DFT results

When Al2GeSiTe2 [P-3m1] is calculated with r²SCAN+D4, the mean atomic volume is 28 Å³ per atom.

We ran r²SCAN+rVV10 on the (111) surface of Li3GaF6 [Ia-3] and found that its surface formation energy is 0.6 J m⁻².

When an Au2NiAl(110) slab [P4mm] (non-spin-polarized) is calculated with r²SCAN, the vacuum work function is 4.9 eV.

We ran r²SCAN on Ba2Ac3As2S3 [I4/mmm] and found that its bulk modulus is 57 GPa.

When SrSnS2 [R-3m] is calculated with r²SCAN+rVV10, the net magnetic moment μ is 0.0 μ_B/atom.

We ran r²SCAN+rVV10 on BiO [R-3m] and found that its crystal density is 8.51 g/cc, its formation energy ΔEcp relative to the most competing phases is 377 meV/atom and its cohesive energy is 3.41 eV/atom.

When the (01-13) surface of Ca4Cd2As2Se3 [P-3m1] is calculated with r²SCAN+rVV10, the ionisation energy is 4.1 eV.

We ran r²SCAN+U+rVV10 on VO[BO2F(OH)] [P-1] and found that its shear modulus G is 24 GPa and its modulus of elasticity is 56 GPa.

We ran r²SCAN+rVV10 on RbScTe2 [R-3m] and found that its mean atomic volume is 34 Å³ per atom.

We ran r²SCAN+U on Mg4Fe8(PO4)(SO4)7F8 [P1] and found that its shear modulus G is 34 GPa and its modulus of elasticity is 88 GPa.

We ran r²SCAN on Ta2CoNiGe2 [Pmn21] and found that its net magnetic moment μ is 0.2 μ_B/atom.

We ran r²SCAN on TiGe2O6 [Cc] and found that its net magnetic moment μ is 0.0 μ_B/atom.

When Ni5Pt3 [Immm] is calculated with r²SCAN, the theoretical E_gap is 0.0 eV.

We ran r²SCAN+rVV10 on Rb2GdLuO4 [P2/m] and found that its bulk modulus is 92 GPa.

We ran r²SCAN+rVV10 on KLi8Ba15Sc8Si16 [P1] and found that its bulk modulus is 37 GPa.

When InVO4 [I41/amd] is calculated with DD-r²SCANH with spin-orbit coupling, the DD-r²SCANH direct–fundamental gap difference Eg,dir − Eg is 0.00 eV.

When the (101) surface of NaFePt2 [Pnma] is calculated with r²SCAN, the surface formation energy is 0.8 J m⁻².

When YPd3Be2 [P6/mmm] is calculated with r²SCAN, the crystal density is 7.94 g/cc, the formation energy ΔEcp relative to the most competing phases is 4 meV/atom, the cohesive energy is 4.72 eV/atom and the density of states at the Fermi level is 0.33 per eV per atom.

When Gd3TaO4N2 [Cmc21] is calculated with HSE, the enthalpy of formation is -2.7 eV/atom.

When Ca2YAgAsBr5 [P-3m1] is calculated with TASK, the theoretical Eg^dir − Eg (TASK) is 0.28 eV.

When K2Ba5S2 [P-3m1] is calculated with r²SCAN+rVV10, the enthalpy of formation is -1.0 eV/atom.

We ran r²SCAN+rVV10 on Ge2Sb2Te3 [R-3m] and found that its mean atomic volume is 28 Å³ per atom.

We ran r²SCAN+rVV10 on Sr3Bi2O [Cmcm] and found that its enthalpy of formation is -1.7 eV/atom.

We ran r²SCAN on In17RuNbMo2O36 [P1] and found that its mean atomic volume is 12 Å³ per atom.

We ran HSE on Mg3CdO4 [Cmmm] (remark: or more) and found that its smallest HSE06 direct gap between the first and second conduction bands near the band edge is 3 eV.

When NdInO3 [Pnma] is calculated with r²SCAN (remark: without LO-TO splitting), the ω_max(Γ) is 615 1/cm.

We ran r²SCAN+D4 on YAlI2Br4 [P-1] and found that its bulk modulus is 8 GPa.

When a EuB2O4(120) slab [P21/c] is calculated with r²SCAN, the surface formation energy is 0.7 J m⁻².

We ran r²SCAN on Cu4Au2Te [P4/nmm] and found that its mean atomic volume is 16 Å³ per atom.

When MnFe6Co4Al [Pmm2] is calculated with r²SCAN, the mean atomic volume is 12 Å³ per atom.

We ran r²SCAN+rVV10 on SrNiO3 [Pnma] and found that its enthalpy of formation is -2.0 eV/atom.

When MoZn4In8Sn3Sb15O [Pm] is calculated with r²SCAN+rVV10, the mean atomic volume is 31 Å³ per atom.